Simulation summary

HSE06 on r2SCAN geometries gives a Zn atom (bonded to 5 O; to 4 O without the defect; 3.97 Å from the defect) at interstitial H (charge -1; as a hydroxyl; nearest metals Zn at 2.2 Å, Zn at 2.4 Å, Ga at 2.5 Å, Ga at 3.0 Å and Ga at 3.0 Å) in amorphous ternary oxide containing gallium and zinc in a mole ratio of 1 to 1 (remark: such values missed their lab check; a learned potential made the glass; metals trap two of the electrons; includes a lasting rearrangement of the glass) a ⁶⁷Zn quadrupolar coupling constant C_Q of 17.0 MHz.

LAK on r2SCAN geometries gives a Zn atom (bonded to 4 O; 3.69 Å from the defect) at an O vacancy (charge +2; the missing O was bonded to 4 Zn; nearest metals Zn at 2.2 Å, Zn at 2.4 Å, Zn at 2.5 Å, Zn at 2.8 Å and Zn at 3.5 Å) in amorphous ternary oxide containing indium and zinc in a mole ratio of 1 to 3 (remark: such values missed their lab check; a learned potential made the glass; the sign means little, as η is near 1) a ⁶⁷Zn quadrupolar coupling constant C_Q of -26.3 MHz.

LAK on r2SCAN geometries gives a Zn atom (bonded to 4 O at 1.93 to 2.01 Å) in amorphous ternary oxide containing gallium and zinc in a mole ratio of 1 to 5 (defect-free, melt-quenched sample 3) (remark: such values missed their lab check; a learned potential made the glass) a ⁶⁷Zn quadrupolar coupling constant C_Q of 15.9 MHz.

LAK on r2SCAN geometries predicts that a Zn atom (bonded to 4 O; 1.68 Å from the defect) at an O vacancy (charge 0; the missing O was bonded to 4 Zn; nearest metals Zn at 1.7 Å, Zn at 1.8 Å, Zn at 2.0 Å, Zn at 3.1 Å and Zn at 3.3 Å) in amorphous Ga-Zn oxide (Ga:Zn = 1:2) (remark: such values missed their lab check; a learned potential made the glass) has a ⁶⁷Zn quadrupolar coupling constant C_Q of -18.3 MHz.

HSE06 on r2SCAN geometries predicts that a Zn atom (bonded to 4 O; 2.99 Å from the defect) at an O vacancy holding two H (charge 0; as two H on metals; the missing O was bonded to 4 Zn; nearest metals Zn at 1.8 Å, Zn at 2.1 Å, Zn at 2.4 Å, Zn at 2.8 Å and Ga at 3.4 Å) in amorphous oxide with a metal composition of In:Ga:Zn = 1:3:6 (remark: such values missed their lab check; a learned potential made the glass) has a ⁶⁷Zn quadrupolar coupling constant C_Q of 19.4 MHz.

r2SCAN with semicore states predicts that a Zn atom (bonded to 4 O at 1.91 to 1.97 Å) in amorphous ternary oxide containing gallium and zinc in a mole ratio of 2 to 1 (defect-free, melt-quenched sample 3) (remark: such values missed their lab check; a learned potential made the glass) has a ⁶⁷Zn quadrupolar coupling constant C_Q of 18.6 MHz.

r2SCAN with semicore states predicts that a Zn atom (bonded to 4 O at 1.95 to 2.02 Å) in amorphous In-Ga-Zn oxide (In:Ga:Zn = 5:1:6) (defect-free, quenched sample 7) (remark: such values missed their lab check; a learned potential made the glass) has a ⁶⁷Zn quadrupolar coupling constant C_Q of -14.2 MHz.

r²SCAN predicts that a Zn atom (bonded to 5 O; 3.93 Å from the defect) at interstitial H (charge -1; as H on metal; nearest metals Zn at 1.6 Å, In at 2.0 Å, Zn at 2.4 Å, Zn at 2.7 Å and Zn at 3.1 Å) in amorphous ternary oxide containing indium and zinc in a mole ratio of 1 to 1 (remark: such values missed their lab check; a learned potential made the glass; usually not the lowest form at this charge; includes a lasting rearrangement of the glass) has a ⁶⁷Zn quadrupolar coupling constant C_Q of 30.2 MHz and a quadrupolar asymmetry parameter ηQ of 0.86.